First-principles data

r²SCAN gives SrB2S4 in R-3, rhombohedral a density of 2.49 g/cm³, an energy above competing phases of 9 meV/atom and a cohesive energy of 4.78 eV/atom.